Computed values

Zn2SeS (P-4m2) / DFT (r2SCAN) / combined compliance S11 + S12 (0 K) 11.5 1/TPa / elastic compliance S13 at 0 K -6.73 1/TPa / elastic compliance S33 at 0 K 18.2 1/TPa
YBi2Cu2O4Se2 (I4/mmm) / r2SCAN+rVV10 / combined compliance S11 + S12 (0 K) 4.81 1/TPa / elastic compliance S13 at 0 K -2.04 1/TPa / elastic compliance S33 at 0 K 12.8 1/TPa
Cu2GeS3 (Imm2) / DFT (r2SCAN) / elastic compliance S11 at 0 K 13.3 1/TPa / elastic compliance S22 at 0 K 9.12 1/TPa / elastic compliance S33 at 0 K 17.8 1/TPa / elastic compliance S12 at 0 K -0.03 1/TPa / elastic compliance S13 at 0 K -8.60 1/TPa / elastic compliance S23 at 0 K -5.15 1/TPa
scheelite-type lutetium orthovanadate / DFT (r2SCAN) / combined compliance S11 + S12 (0 K) 3.23 1/TPa / elastic compliance S13 at 0 K -1.48 1/TPa / elastic compliance S33 at 0 K 5.67 1/TPa
oP10-chromium tetraboride / DFT (r2SCAN) / elastic compliance S11 at 0 K 1.84 1/TPa / elastic compliance S22 at 0 K 1.13 1/TPa / elastic compliance S33 at 0 K 2.14 1/TPa / elastic compliance S12 at 0 K -0.09 1/TPa / elastic compliance S13 at 0 K -0.36 1/TPa / elastic compliance S23 at 0 K -0.20 1/TPa
HfZrO4 (P-4m2) / DFT (r2SCAN) / combined compliance S11 + S12 (0 K) 1.72 1/TPa / elastic compliance S13 at 0 K -0.37 1/TPa / elastic compliance S33 at 0 K 3.54 1/TPa
Cu2HgO4 (I41/a) / DFT (r2SCAN) / combined compliance S11 + S12 (0 K) 5.81 1/TPa / elastic compliance S13 at 0 K -2.42 1/TPa / elastic compliance S33 at 0 K 5.60 1/TPa
MgZnS2 (P-4m2) / DFT (r2SCAN) / combined compliance S11 + S12 (0 K) 13.6 1/TPa / elastic compliance S13 at 0 K -8.46 1/TPa / elastic compliance S33 at 0 K 21.6 1/TPa
orthorhombic MnAl6 / DFT (r2SCAN) / elastic compliance S11 at 0 K 4.83 1/TPa / elastic compliance S22 at 0 K 6.58 1/TPa / elastic compliance S33 at 0 K 8.24 1/TPa / elastic compliance S12 at 0 K -0.34 1/TPa / elastic compliance S13 at 0 K -1.12 1/TPa / elastic compliance S23 at 0 K -2.65 1/TPa
3R-MoSe2 (R3m) / r2SCAN+rVV10 / combined compliance S11 + S12 (0 K) 4.51 1/TPa / elastic compliance S13 at 0 K -1.46 1/TPa / elastic compliance S33 at 0 K 24.7 1/TPa
SrCaSn (Pnma) / DFT (r2SCAN) / elastic compliance S11 at 0 K 21.5 1/TPa / elastic compliance S22 at 0 K 21.2 1/TPa / elastic compliance S33 at 0 K 23.2 1/TPa / elastic compliance S12 at 0 K -4.75 1/TPa / elastic compliance S13 at 0 K -3.54 1/TPa / elastic compliance S23 at 0 K -8.82 1/TPa
CoPtO2 (R-3m) / r2SCAN+U / combined compliance S11 + S12 (0 K) 2.08 1/TPa / elastic compliance S13 at 0 K -0.43 1/TPa / elastic compliance S33 at 0 K 1.62 1/TPa